Formula & System & Functional & Remark & H Bader charge [e] \\
\hline
substitutional hydrogen on an oxygen site (H_O) in amorphous InGaZnO$_{4}$ & q = 0, d(H–Ga) = 1.73 Å, d(H–In) = 2.05 Å, d$_{min}$(H···O) = 2.45 Å & DFT (r2SCAN) & a learned potential made the glass & -0.52 \\